Task: estimate the WC result for CdP$_2$ [I4$_1$22] (strained +3% in shear between [110] and [001]).
Answer: hole effective mass m$_h$* harmonically averaged over directions 0.546 m₀

Task: estimate the revPBE+D3(BJ) result for Al$_3$AsSb$_2$ [Imm2].
Answer: hole effective mass m$_h$* harmonically averaged over directions 0.209 m₀, G$_{VRH}$ 32.48 GPa, E$_{VRH}$ 83.01 GPa, Poisson's ratio from the Hill-averaged bulk and shear moduli 0.278 and Vickers hardness predicted by an empirical model 4.904 GPa

Q: What does PBE give for Li$_2$Al$_2$SiGe$_3$O$_{12}$ [P1] (under uniaxial strain of -1.6% in the [100] direction)?
A: The hole effective mass m$_h$* harmonically averaged over directions is 2.165 m₀, the ΔE vs. the undeformed cell is 1.553 meV/atom and the σ (uniaxial, tension positive) is -2.580 GPa.

Task: estimate the PBE result for Hf$_3$ZrS$_8$ [P2/m] (using the Hf$_3$TiS$_8$ cell parameters).
Answer: hole effective mass m$_h$* harmonically averaged over directions 0.567 m₀

Q: What does PBEsol give for MnAl2Te4 [I-42m]?
A: The hole effective mass m$_h$* harmonically averaged over directions is 0.702 m₀ and the highest spin magnetic moment among all atomic sites is 4.120 μ_B.

Task: estimate the PBEsol result for Li6MgF8 [Fm-3m] (+2% biaxial strain in the (110) plane, other dimensions held) (remark: doubtful).
Answer: hole effective mass m$_h$* harmonically averaged over directions 3.268 m₀

Task: estimate the PBE result for B-Nb$_2$O$_5$ (under uniaxial strain of -1.5% in the [100] direction) (remark: doubtful).
Answer: hole effective mass m$_h$* harmonically averaged over directions 2.597 m₀

Q: What does r2SCAN give for HfZrO$_4$ [Pc] (-1.5% (001) biaxial strain, out-of-plane dimension fixed)?
A: The hole effective mass m$_h$* harmonically averaged over directions is 2.002 m₀, the ΔE vs. the undeformed cell is 9.559 meV/atom and the avg. in-plane stress (+ = tension) is -8.997 GPa.

Q: What does LDA give for Sr$_2$SbCl [P3m1] (remark: doubtful)?
A: The hole effective mass m$_h$* harmonically averaged over directions is 0.921 m₀.

Q: What does PBEsol give for La4O3S3 [P2/m] (at 1.5 GPa) (remark: doubtful)?
A: The hole effective mass m$_h$* harmonically averaged over directions is 0.622 m₀.

Q: What does PBE give for Mg$_3$PCl$_3$ [Pm$\bar{3}$m] (remark: doubtful)?
A: The hole effective mass m$_h$* harmonically averaged over directions is 0.677 m₀.

Task: estimate the PBEsol result for Ga$_3$AlO$_6$ [Cm] (under uniaxial strain of +1.2% in the [100] direction) (remark: doubtful).
Answer: hole effective mass m$_h$* harmonically averaged over directions 3.284 m₀

Q: What does PBE+D3(BJ) give for CsGaTe2 [C2/c] (-3% biaxial strain in the (010) plane) (remark: doubtful)?
A: The hole effective mass m$_h$* harmonically averaged over directions is 0.865 m₀.

Q: What does PBEsol give for Sc$_2$AlGaO$_6$ [Cm] (remark: doubtful)?
A: The hole effective mass m$_h$* harmonically averaged over directions is 1.833 m₀.

Q: What does PBEsol give for MgCd2Se3 [P21] (remark: doubtful: it relaxed to a cell whose proportions differ from the given one's by over 8%)?
A: The hole effective mass m$_h$* harmonically averaged over directions is 0.316 m₀.

Task: estimate the GLLB-SC result for TiSiC$_2$ [P3m1].
Answer: hole effective mass m$_h$* harmonically averaged over directions 0.682 m₀

Q: What does PBE give for WMoTe$_4$ [P$\bar{6}$m2] (remark: doubtful)?
A: The hole effective mass m$_h$* harmonically averaged over directions is 1.385 m₀.

Q: What does r2SCAN give for ZrTiO$_4$ [Cmmm] ((001)-plane biaxial strain: -1%)?
A: The hole effective mass m$_h$* harmonically averaged over directions is 1.927 m₀.

Task: estimate the PBE result for MgZn$_2$S$_2$Te [Imm2].
Answer: hole effective mass m$_h$* harmonically averaged over directions 0.598 m₀, G$_{VRH}$ 22.44 GPa, E$_{VRH}$ 59.13 GPa, Poisson's ratio from the Hill-averaged bulk and shear moduli 0.318 and longitudinal sound speed in the polycrystalline material 4.600 km s⁻¹

Q: What does PBE give for GaAl$_2$N$_2$P [P2$_1$] (under uniaxial strain of +2% in the [100] direction)?
A: The hole effective mass m$_h$* harmonically averaged over directions is 0.475 m₀, the ΔE vs. the undeformed cell is 3.583 meV/atom and the σ (uniaxial, tension positive) is 4.291 GPa.

Q: What does PBE give for Al$_3$P$_2$As [Imm2]?
A: The hole effective mass m$_h$* harmonically averaged over directions is 0.349 m₀.

Task: estimate the revPBE+SOC result for GaAlAs2 [P3m1] (+1.2% biaxial strain in the (0001) plane).
Answer: hole effective mass m$_h$* harmonically averaged over directions 0.167 m₀

Q: What does PBE give for Li$_8$PbO$_6$ [R$\bar{3}$] (remark: doubtful)?
A: The hole effective mass m$_h$* harmonically averaged over directions is 1.575 m₀.

Task: estimate the WC result for LaScO$_3$ [P3m1].
Answer: hole effective mass m$_h$* harmonically averaged over directions 1.964 m₀

Task: estimate the r2SCAN result for KCaLuH$_6$ [P$\bar{6}$m2].
Answer: hole effective mass m$_h$* harmonically averaged over directions 0.809 m₀

Q: What does r2SCAN give for YTaO4 [P-4m2]?
A: The hole effective mass m$_h$* harmonically averaged over directions is 1.345 m₀.

Task: estimate the GLLB-SC result for cubic BaTiO$_3$ (under uniaxial strain of +1% in the [110] direction) (remark: doubtful).
Answer: hole effective mass m$_h$* harmonically averaged over directions 1.347 m₀

Task: estimate the PBEsol result for spinel CdY$_2$Se$_4$ (strained +2.25% in shear between [110] and [001]).
Answer: hole effective mass m$_h$* harmonically averaged over directions 0.316 m₀, ΔE vs. the undeformed cell 1.039 meV/atom and shear stress σ$_s$ 0.526 GPa

Q: What does WC give for Li2TaNbO6 [R3] (at 4 GPa)?
A: The hole effective mass m$_h$* harmonically averaged over directions is 2.463 m₀.

Q: What does RPBE give for RbCdF$_3$ [Pm$\bar{3}$m] (remark: doubtful)?
A: The hole effective mass m$_h$* harmonically averaged over directions is 1.043 m₀.

Q: What does AM05+U give for LiZnSb [P6$_3$mc] (uniaxial [010] strain of +2.4%, laterally clamped)?
A: The hole effective mass m$_h$* harmonically averaged over directions is 0.164 m₀.

Task: estimate the GLLB-SC result for GeBi$_3$SbTe$_7$ [P3m1].
Answer: hole effective mass m$_h$* harmonically averaged over directions 0.101 m₀